DFT results

Task: estimate the r2SCAN+rVV10 result for PtSeO4 (Cmcm).
Answer: calculated electronic band gap 0.5 eV

Task: estimate the DFT (LDA) result for NbVNi4 (Pmmn).
Answer: calculated electronic band gap 0.0 eV

Q: What does HISS give for Cr4Zn2CAs (P-3m1)?
A: The electronic DOS in a window of about ±0.2 eV centered on the Fermi energy is 0.308 states/eV per atom, the spin polarisation near the Fermi level is 0.42 % and the largest local spin magnetic moment μ_spin is 4.198 μB.

Q: What does N12 give for KInCl₃ (R3̄, rhombohedral)?
A: The static dielectric constant κ is 12.

Q: What does r2SCAN+rVV10 give for WZrTe₄ (Cmm2, orthorhombic)?
A: The density is 7.625 g cm⁻³, the mean distance to the closest neighbouring atom is 2.780 Å, the unit cell dimension a is 3.715 Å, the b lattice parameter is 14.28 Å, the lattice constant c is 6.451 Å and the mean bond length between the Zr site and its 6 nearest neighbours is 2.883 Å.

Task: estimate the DFT-PBEsol result for Mn₅CoSn₆ (Immm, orthorhombic).
Answer: cell volume per atom 18 Å^3/atom

Q: What does TASK give for AgIn₂LaBi₂ (P3̄m1, trigonal)?
A: The electronic DOS in a window of about ±0.2 eV centered on the Fermi energy is 0.529 states/eV per atom.

Task: estimate the HSEsol result for beta-Zn₂V₂O₇ (biaxially strained by -4.5% in the (001) plane, cell otherwise fixed).
Answer: calculated minimum vertical band gap 3.951 eV

Q: What does DFT-HSE06 give for Al (Im3̄m, cubic) (at 5 GPa)?
A: The electronic DOS in a window of about ±0.2 eV centered on the Fermi energy is 0.341 states/eV per atom and the average Fermi velocity is 18.47 10⁵ m/s.

Q: What does DFT-PBEsol give for Sc3Fe2Cu (P4/mmm)?
A: The density is 5.640 g cm⁻³, the mean distance to the closest neighbouring atom is 2.660 Å, the unit cell dimension a is 3.108 Å and the average distance from the Sc site to the atoms in its nearest-neighbour shell is 2.853 Å.

Task: estimate the DFT (LDA) result for V₂MnPd₉ (P4/mmm, tetragonal) (keeping the Nb₂MnPd₉ lattice).
Answer: electronic DOS in a window of about ±0.4 eV centered on the Fermi energy 0.986 states/eV per atom, spin polarisation near the Fermi level 40.52 % and largest local spin magnetic moment μ_spin 3.885 μB

Task: estimate the r2SCAN+rVV10 result for V₄CoNi₃Si₄ (Pmm2, orthorhombic).
Answer: electronic DOS in a window of about ±0.4 eV centered on the Fermi energy 0.567 states/eV per atom